We ran EAM (force field) on Ti₃MoCu₂ (P3̄m1, No. 164) and found that its min. optical phonon freq. at Γ (imag. as negative) is 88.76 cm-1. We ran PBEsol on CuAl3N2S2 (P-4m2) (remark: doubtful) and found that its mean high-frequency relative permittivity is 6.700 and its direction-averaged n(0) is 2.588.